ωB97M(2) with measured sublimation enthalpies gives the reaction Ru(Me-amd)2(CO)2(g) + 1/3 O3(g) → Ru(s) + 2 CH3NC(CH3)NCH2(g) + 2 CO(g) + H2O(g) (Me-amd: N,N'-dimethylacetamidinate) (remark: the same calculation in ωB97M-V missed its lab check) an enthalpy change of the reaction at 298 K of 0.84 eV. ωB97M-V with measured sublimation enthalpies and rev-vdW-DF2's formation energy of the solid gives the reaction Al(C2H5)3(g) + NiCp(NO)(g) → NiAl(s) + 5 C2H4(g) + CO(g) + 1/2 N2(g) (remark: this method missed its lab check) an enthalpy change of the reaction at 298 K of -1.70 eV. ωB97M(2) with measured sublimation enthalpies predicts that the reaction Co(iPr-amd)2(g) + CH3CH(CH3)OH(g) → Co(s) + 2 HiPr-amd(g) + CH3C(CH3)O(g) (HiPr-amd: N,N'-diisopropylacetamidine, iPr-amd: N,N'-diisopropylacetamidinate) (remark: the same calculation in ωB97M-V missed its lab check) has an enthalpy change of the reaction at 298 K of -0.34 eV. ωB97M(2) with measured sublimation enthalpies gives the reaction Cu(P(CH3)3)Cp(g) + 25/2 O3(g) → Cu(s) + P(CH3)3(g) + 5 CO2(g) + 25/2 O2(g) + 5/2 H2O(g) (remark: the same calculation in ωB97M-V missed its lab check) an enthalpy change of the reaction at 298 K of -50.48 eV. ωB97M(2) with measured sublimation enthalpies and rev-vdW-DF2's formation energy of the solid gives the reaction Cu(P(CH3)3)(acac)(g) + 2.806 Al(CH3)3(g) → CuAl2(s) + 0.8056 Al(acac)(CH3)2(g) + P(CH3)3(g) + 0.4861 CH2CCHCCH(g) + 7/18 CO(g) + 119/24 CH4(g) (acac: acetylacetonate) (remark: the same calculation in ωB97M-V missed its lab check) an enthalpy change of the reaction at 298 K of -1.91 eV. CCSD(T) with measured sublimation enthalpies and rev-vdW-DF2's formation energy of the solid gives TiF$_{4}$(g) + 6 SiH$_{3}$Cl(g) → TiSi$_{2}$(s) + SiF$_{4}$(g) + 3 SiH$_{2}$Cl$_{2}$(g) + 6 H$_{2}$(g) an enthalpy change of the reaction at 298 K of -2.92 eV. ωB97M-V with measured sublimation enthalpies gives the reaction Rh(C2H4)2Cp(g) + 49/6 O3(g) → Rh(s) + 9 CO2(g) + 13/2 H2O(g) (remark: this method missed its lab check) an enthalpy change of the reaction at 298 K of -69.98 eV. ωB97M(2) with measured sublimation enthalpies gives the reaction 1/2 [NiCl2]2(g) + 1/3 B2H6(g) → Ni(s) + 2/3 BCl3(g) + H2(g) (remark: the same calculation in ωB97M-V missed its lab check) an enthalpy change of the reaction at 298 K of -1.31 eV. ωB97M(2) with measured sublimation enthalpies gives the deposition of solid W from one WOF$_{4}$(g) and 2 Al(CH$_{3}$)$_{3}$(g), releasing 2 Al(CH$_{3}$)F$_{2}$(g), CO(g) and 3 CH$_{4}$(g) (remark: the same calculation in ωB97M-V missed its lab check) an enthalpy change of the reaction at 298 K of -3.81 eV. CCSD(T) with measured sublimation enthalpies and rev-vdW-DF2's formation energy of the solid gives the reaction TaH3Cp2(g) + 2 SiCl4(g) + 25/6 H2(g) → TaSi2(s) + 10/3 CH3CCH(g) + 8 HCl(g) an enthalpy change of the reaction at 298 K of 9.17 eV. ωB97M(2) with measured sublimation enthalpies gives the reaction Ir(hfac)(CO)2(g) + 9/2 H2(g) + 3/2 O2(g) → Ir(s) + CF3CHO(g) + CO2(g) + 3 CO(g) + CH4(g) + H2O(g) + 3 HF(g) (hfac: hexafluoroacetylacetonate) (remark: the same calculation in ωB97M-V missed its lab check) an enthalpy change of the reaction at 298 K of -7.06 eV. ωB97M(2) with measured sublimation enthalpies predicts that the reaction Pt(CH3)2(CO)2(g) + HCOOH(g) → Pt(s) + CO2(g) + 2 CO(g) + 2 CH4(g) (remark: the same calculation in ωB97M-V missed its lab check) has an enthalpy change of the reaction at 298 K of -1.47 eV. ωB97M-V with measured sublimation enthalpies and rev-vdW-DF2's formation energy of the solid gives the reaction 13/2 [AlH(CH3)2]2(g) + [NiCl2]2(g) → Ni2Al3(s) + 6 Al(CH3)3(g) + 4 Al(CH3)2Cl(g) + 13/2 H2(g) (remark: this method missed its lab check) an enthalpy change of the reaction at 298 K of -5.09 eV. ωB97M(2) with measured sublimation enthalpies and rev-vdW-DF2's formation energy of the solid gives the reaction TiCpCl3(g) + SiCl4(g) + 4 H2(g) → TiSi(s) + CpH(g) + 7 HCl(g) (remark: the same calculation in ωB97M-V missed its lab check) an enthalpy change of the reaction at 298 K of 5.88 eV. CCSD(T) with measured sublimation enthalpies and rev-vdW-DF2's formation energy of the solid gives the reaction Ni(Me-amd)2(g) + 2 SiH2I2(g) → NiSi(s) + 2 CH3NC(CH3)NCH2(g) + SiI4(g) + 3 H2(g) (Me-amd: N,N'-dimethylacetamidinate) an enthalpy change of the reaction at 298 K of 0.58 eV. ωB97M-V with measured sublimation enthalpies and rev-vdW-DF2's formation energy of the solid predicts that the reaction 5 TiF4(g) + 13 SiH3N(CH3)2(g) → Ti5Si3(s) + 13 CH3NCH2(g) + 10 SiF2(g) + 26 H2(g) (remark: this method missed its lab check) has an enthalpy change of the reaction at 298 K of 24.17 eV.